crystal, case, theory, remark, result
AlN (P63mc) with B on 2.78% of the Al sites (1.3×10²¹ cm⁻³), "periodic array of neutral dopants, at the undoped r2SCAN lattice, no spin-orbit coupling", DFT-r2SCAN, not checked against measurements, calculated host bandgap before doping 4.882 eV; calculated HOMO–LUMO gap of the doped supercell over the sampled k-points 4.753 eV
sinoite (disilicon dinitride oxide), "nearest-neighbor P_{Si}–Al_{Si} pair, charge -1, spin 1/2, about C1 symmetry, nucleus: Al with 1 O at 1.78 Å and 3 N at 1.82 to 1.84 Å, part of the defect, 2.9 Å from the atom with the most spin", DFT-HSE06, this charge is never the stable one; the isotropic part lacks core polarization, ²⁷Al isotropic hyperfine coupling constant -9.88 MHz; b(²⁷Al) = (A_∥ − A_iso)/2 0.34 MHz
amorphous GaZnO_x (Ga/Zn = 1/1), "random O atom, free of defects", LAK with a full core hole on r2SCAN geometries, such values missed their lab check; a learned potential made the glass, "mean O K-edge absorption onset over 64 sites (cross-section threshold 0.25 Mb, 1 eV broadening, calibrated to the measured ZnO peak) 532.39 eV; lowest site-resolved O K-edge NEXAFS onset (64 sites, threshold of 0.25 Mb, spectra broadened by 1 eV and calibrated to the experimental peak of ZnO) 531.54 eV; onset energy E_onset of the O K absorption edge at 0.25 Mb (largest of 64 site values, 1 eV broadening, calibrated against the measured ZnO peak) 533.16 eV; 1σ scatter of the O K-edge XAS onset over 64 sites 0.35 eV; O K-edge absorption onset averaged over the 27 sites bonded to 2 Ga and 1 Zn (0.25 Mb threshold, 1 eV broadening, calibrated to the measured ZnO peak) 532.48 eV; O K-edge absorption onset averaged over the 5 sites bonded to 2 Ga and 2 Zn (0.25 Mb threshold, 1 eV broadening, calibrated to the measured ZnO peak) 532.56 eV"
step N2H4* → NH2NH* + H* on DMPD-precovered Ru(0001) (1.3 DMPD/nm²), "1.59 nm² cell, dmpd: 2,4-dimethylpentadienyl", optB88-vdW//rev-vdW-DF2, the same calculation in rev-vdW-DF2 missed its lab check on clean surfaces' barriers, reaction barrier measured from the adsorbed reactant 0.84 eV; activation barrier for the back reaction starting from separately adsorbed products 1.49 eV